crystal; space group; case; functional; remark; result
hexagonal La-Co-Al-Sn compound La3CoAl3Sn2; P-62m; -; LDA; -; density of states within about 0.2 eV of the Fermi level 0.558 states/eV per atom
tetragonal barium copper bismuth arsenide BaCuBiAs(100) surface; P4/nmm; film thickness 10.9 Å; vdW-DF2; -; density of states within about 0.2 eV of the Fermi level 0.757 states/eV per atom
rhombohedral titanium palladium nitride Ti2PdN(11-20) surface; R-3m; film thickness 4.4 Å; HISS; -; density of states within about 0.2 eV of the Fermi level 0.474 states/eV per atom
monoclinic PtSeTe(010) surface; P2_1/m; film thickness 3.9 Å; AM05; doubtful; density of states within about 0.2 eV of the Fermi level 0.481 states/eV per atom
tetragonal V-Mo compound V8Mo(101) surface; I4/mmm; film thickness 11.3 Å; MVS; -; density of states within about 0.2 eV of the Fermi level 1.227 states/eV per atom
hexagonal TlCoCl3 (thallium cobalt trichloride); P6_3/mmc; (10-10)-oriented surface, film thickness 17.6 Å; WC; -; "density of states within about 0.2 eV of the Fermi level 0.903 states/eV per atom; spin polarisation near the Fermi level -99.83 %; largest spin moment on one atom 2.419 μB"
Hf2GaC; R-3m; (11-20) surface, 6.5 Å film; PBEsol; doubtful; density of states within about 0.2 eV of the Fermi level 0.706 states/eV per atom
monoclinic Ta-Ru-Pt compound Ta2RuPt; C2/m; -; AM05; -; density of states within about 0.2 eV of the Fermi level 0.789 states/eV per atom
monoclinic Mn-Cu-Zn compound MnCu2Zn6(010) surface; C2/m; film thickness 7.6 Å; PBEsol; "not the ground state; doubtful"; "density of states within about 0.2 eV of the Fermi level 0.456 states/eV per atom; spin polarisation near the Fermi level -37.66 %"
tetragonal Ta-W compound Ta5W(110) surface; P4/mmm; film thickness 4.6 Å; LDA; doubtful; density of states within about 0.2 eV of the Fermi level 1.299 states/eV per atom
orthorhombic La-Zn-Ga-Al compound LaZn2GaAl(100) surface; Imm2; film thickness 10.5 Å; HSE06; -; density of states within about 0.2 eV of the Fermi level 0.456 states/eV per atom
trigonal Ru-Co-Ni compound Ru2Co3Ni; P3m1; -; HSEsol; doubtful: the cells may be in different spin or electronic states, so their differences needn't come from the stated change; "density of states within about 0.2 eV of the Fermi level 0.429 states/eV per atom; spin polarisation near the Fermi level -13.45 %"
tetragonal Pt-Ag compound PtAg5(110) surface; P4/mmm; film thickness 8.0 Å; rMS-RPBEl; -; density of states within about 0.2 eV of the Fermi level 0.366 states/eV per atom
rhombohedral Ta2BSe2; R-3m; -; HSE06+D3(BJ); -; density of states within about 0.2 eV of the Fermi level 0.253 states/eV per atom
orthorhombic Hf3Ti2C2N3(010) surface; Imm2; film thickness 4.5 Å; HSE06; doubtful; density of states within about 0.2 eV of the Fermi level 0.216 states/eV per atom
GaSnBi; I4mm; (110) surface, 12.2 Å film; HISS+SOC; doubtful; density of states within about 0.2 eV of the Fermi level 0.388 states/eV per atom
hexagonal Co-In-Bi compound CoIn6Bi2(10-10) surface; P-62m; film thickness 13.8 Å; r2SCAN; -; density of states within about 0.2 eV of the Fermi level 0.493 states/eV per atom
tetragonal V-Ni compound VNi(101) surface; P4/nmm; film thickness 10.3 Å; PBEsol; -; density of states within about 0.2 eV of the Fermi level 1.181 states/eV per atom
rhombohedral Nb-Au compound NbAu4(0001) surface; R-3m; film thickness 11.9 Å; BEEF-vdW; -; density of states within about 0.2 eV of the Fermi level 0.505 states/eV per atom
Mg3Y3PtSi2; P-62m; (10-10) surface, 18.6 Å film; PBEsol; -; density of states within about 0.2 eV of the Fermi level 0.462 states/eV per atom
ThCr2Si2-type TbFe2Ge2(100) surface; -; film thickness 4.0 Å; HSE06; -; "density of states within about 0.2 eV of the Fermi level 0.307 states/eV per atom; spin polarisation near the Fermi level 81.20 %; largest spin moment on one atom 5.907 μB"
trigonal Pt-Cu compound PtCu2; P-3m1; -; LDA; -; density of states within about 0.2 eV of the Fermi level 0.364 states/eV per atom
trigonal La-Au-Zn-Al compound LaAu2ZnAl2(11-20) surface; P-3m1; film thickness 4.4 Å; r2SCAN; -; density of states within about 0.2 eV of the Fermi level 0.642 states/eV per atom
tetragonal calcium copper arsenide CaCu2As2; P4/nmm; -; LDA; -; density of states within about 0.2 eV of the Fermi level 0.282 states/eV per atom
Zr6PdIn; I4/mmm; (100) surface, 11.0 Å film; PBEsol; -; density of states within about 0.2 eV of the Fermi level 1.230 states/eV per atom
rhombohedral platinum nickel silicide PtNi2Si4(11-20) surface; R-3m; film thickness 9.2 Å; r2SCAN; doubtful; density of states within about 0.2 eV of the Fermi level 0.262 states/eV per atom
rhombohedral vanadium thallium fluoride VTlF2; R-3m; -; r2SCAN+D3(BJ)-ATM; -; "density of states within about 0.2 eV of the Fermi level 0.200 states/eV per atom; spin polarisation near the Fermi level 3.07 %; largest spin moment on one atom 2.439 μB"
tetragonal W2MoGe3Si3; I4mm; -; r2SCAN; -; "density of states within about 0.2 eV of the Fermi level 0.101 states/eV per atom; shear modulus (Hill average) 177.7 GPa; Young's modulus (Hill average) 413.4 GPa; Poisson's ratio (Hill average) 0.163; longitudinal speed of sound in a polycrystal 6.666 km/s; transverse speed of sound in a polycrystal 4.229 km/s"
monoclinic manganese silver aluminum sulfide Mn2Ag2AlS6(110) surface; C2/m; film thickness 9.7 Å; LDA; -; "density of states within about 0.2 eV of the Fermi level 0.493 states/eV per atom; spin polarisation near the Fermi level -16.73 %; largest spin moment on one atom 2.872 μB"
MnPt4Ni5; P4/m; (101) surface, 9.2 Å film; EV93; -; "density of states within about 0.2 eV of the Fermi level 1.206 states/eV per atom; spin polarisation near the Fermi level -57.12 %; largest spin moment on one atom 3.737 μB"
hexagonal niobium palladium silicide NbPdSi(10-10) surface; P-62m; film thickness 9.2 Å; r2SCAN; -; density of states within about 0.2 eV of the Fermi level 0.559 states/eV per atom
monoclinic Sc-Pt-Ga-Al compound Sc2Pt2Ga3Al; Cm; -; OFR2; -; density of states within about 0.2 eV of the Fermi level 0.371 states/eV per atom